First-principles data

When the (11-20) facet of FrScSe2 (P6_3/mmc, no. 194) (8.0 Å thick film) is calculated with r2SCAN+D3(BJ)+SOC (remark: doubtful: it includes the strain energy of another functional's geometry), the γ_surf is 0.46 J m⁻². We ran DFT-PBEsol on the (110) facet of TaPt2 (I4/mmm, no. 139) (11.9 Å thick film) and found that its γ_surf is 2.03 J m⁻². We ran DFT-PBEsol on the (001) surface of NbW6Mo5 (Immm) (6.7 Å film) and found that its γ_surf is 3.47 J m⁻². When the (100) surface of SrSnS2 (P21/m) (4.2 Å film) is calculated with SCAN+rVV10 (remark: doubtful: it includes the strain energy of another functional's geometry), the γ_surf is 0.55 J m⁻². We ran DFT-PBEsol on the (100) facet of ordered K0.2Na0.8I (Immm, no. 71) (9.2 Å thick film) and found that its γ_surf is 0.21 J m⁻². When the (11-20) surface of Sc4Ag2ZnGa (R-3m) (4.7 Å film) is calculated with HISS (remark: doubtful: it includes the strain energy of another functional's geometry), the γ_surf is 1.38 J m⁻². We ran DFT-r2SCAN on the (100) facet of CsCNSe (Pnma, no. 62) (12.1 Å thick film) and found that its γ_surf is 0.14 J m⁻². We ran HISS+SOC on the (100) surface of Nb2Pd (Fmmm) (9.0 Å film) (remark: doubtful: it includes the strain energy of another functional's geometry) and found that its γ_surf is 2.51 J m⁻². We ran r2SCAN+SOC on the (001) facet of PtCuZn3 (C2/c, no. 15) (4.3 Å thick film) (remark: doubtful: it includes the strain energy of another functional's geometry) and found that its γ_surf is 1.14 J m⁻². We ran DFT-PBEsol on the (010) facet of Sc5ZrN6 (C2/m, no. 12) (9.5 Å thick film) and found that its γ_surf is 2.85 J m⁻². We ran r2SCAN+SOC on the (100) facet of SrPdRuGe2 (I-4m2, no. 119) (6.3 Å thick film) (remark: doubtful: it includes the strain energy of another functional's geometry) and found that its γ_surf is 1.36 J m⁻². When the (110) facet of HfNb2Mo8 (C2/m, no. 12) (9.3 Å thick film) is calculated with DFT-r2SCAN, the γ_surf is 3.18 J m⁻². When the (110) facet of Zr2AuB2 (Cmmm, no. 65) (9.1 Å thick film) is calculated with optB88-vdW (remark: doubtful: it includes the strain energy of another functional's geometry), the γ_surf is 2.63 J m⁻². When the (110) surface of TiNb2Mo (F-43m) (6.8 Å film) is calculated with PET-OMat-S (machine-learned potential), the γ_surf is 1.95 J m⁻². We ran DFT-PBEsol on the (110) facet of RuIr5 (P4/mmm, no. 123) (3.8 Å thick film) and found that its γ_surf is 3.36 J m⁻². When the (010) surface of NiYb (Pnma) (5.8 Å film) is calculated with DFT-r2SCAN, the γ_surf is 1.21 J m⁻².